## Cu2Au3Sn (space group P1)
r²SCAN results
remark: doubtful: the cells may differ in a second way, such as a distortion that only some of them made, so their differences needn't come from the stated change
density of electronic states g(E) within roughly 0.4 eV on either side of the Fermi level: 0.299 states/eV per atom

## V3Cr5 (space group P4/mmm), (110) surface, 10.1 Å film
HISS results
remark: doubtful: it includes the strain energy of another functional's geometry
γ_surf: 3.63 J m⁻²

## GaPtZr4 (space group I422), (100)-oriented surface, 10.0 Å film
HSE results
theoretical energy gap: 0.00 eV

## Al2TeSe4 (space group I4/m), (100) surface, 11.2 Å film
DFT-LDA results
theoretical energy gap: 0.81 eV

## ordered Hf0.8Ti0.2Zn (space group P4/mmm), (101)-oriented surface, 6.3 Å film
GGA-PBEsol results
workfunction: 4.21 eV

## Ga5InS6 (space group P3m1), point defect Zn_In, 1 in 4
HSE06+D3(BJ) results
remark: doubtful: the k-mesh, or the interpolation on it, may be too coarse
theoretical HOMO-LUMO gap: 0.109 eV

## Ga2AuPd2 (space group P4/mbm)
GGA-PBEsol results
bulk modulus B_0: 160 GPa

## Al3AuPt2Zr3 (space group P31m), point defect Pd_Pt, 1 in 6
r²SCAN results
a-axis length: 6.849 Å
c: 3.997 Å
average distance from the dopant site to its 9 nearest neighbors: 2.788 Å
volume change per atom: 0.005 %

## IrB3 (space group P-6m2), (11-20) surface, 4.4 Å film
r²SCAN results
workfunction: 5.37 eV

## potassium lead tribromide (KPbBr3) (space group Cmcm)
PET-MAD-S 1.6 (machine-learned potential) results
heat of formation: -1.58 eV per atom

## AlAg2 (space group P4/nmm), (110)-oriented surface, 8.1 Å film
PET-OMAD-S (machine-learned potential) results
γ_surf: 1.09 J m⁻²

## ScAlNb2O8 (space group Cm), neutral O vacancy (site 8 of 8), 36-atom cell, from the pure elements
r²SCAN results
energy of formation: 6.20 eV

## PtNi6Ge4 (space group P3m1), point defect Sb_Ge (site 1 of 4), 1 in 12
optB88-vdW results
density of electronic states g(E) within roughly 0.4 eV on either side of the Fermi level: 0.495 states/eV per atom

## RuCo3Zr3Mg (space group Cm)
r²SCAN results
density of electronic states g(E) within roughly 0.4 eV on either side of the Fermi level: 0.491 states/eV per atom
near-E_F spin polarization: 16.05 %
maximum atom-resolved spin moment: 1.230 μB
formation energy referenced to the R-3m phases of MgZr3Ru4 and MgZr3Co4: 5.163 meV per atom

## γ-GaSe (space group R3m), W substituting for Se (site 1 of 2), 1 in 14
HSE results
remark: doubtful: it includes the strain energy of another functional's geometry
energy of substitution: 6.84 eV

## A15 IrV3, point defect Pt_Ir, 25% Pt
M06-SX results
density of electronic states g(E) within roughly 0.4 eV on either side of the Fermi level: 0.468 states/eV per atom

## Mg4SnGe3N8 (space group P1)
HSE results
mean separation ⟨d⟩ between tin and its 4 closest neighbors: 2.040 Å

## Rh6SrAs4 (space group P-6m2), point defect Si_As (9-fold site), 1 in 12
GGA-PBEsol results
density of electronic states g(E) within roughly 0.4 eV on either side of the Fermi level: 0.461 states/eV per atom

## CoRh9Cr2 (space group P4/mmm), point defect Mn_Co, 1 in 4
GGA-PBEsol results
energy of substitution: -0.71 eV

## Al3Ga2BSb6 (space group Cm)
MACE-MPA-0 (machine-learned potential) results
polycrystalline shear modulus in the Voigt-Reuss-Hill approximation: 24.42 GPa
VRH-averaged elastic modulus E: 63.73 GPa
ω_max(Γ) of the simulation cell: 410.3 cm^-1
ν_VRH: 0.305
Vickers hardness H_V from an empirical formula: 3.687 GPa
longitudinal sound velocity v_l (polycrystalline): 4.271 km/s

## ordered W0.75Mo0.25C (space group P-6m2), (11-20)-oriented surface, 7.2 Å film
GGA-PBEsol results
γ_surf: 4.05 J m⁻²

## Ti4SiN2 (space group Cmcm)
DFT-LDA results
atomic volume: 11.6 Å3/atom

## Cu2AgCo3 (space group P3m1), (11-20)-oriented surface, 6.4 Å film
r²SCAN results
workfunction: 4.33 eV

## Mg2Al2Se3Te2 (space group P-3m1), sheet, 1 layer
MACE-MPA-0+D3(BJ) (machine-learned potential) results
cleavage energy: 0.25 J m⁻²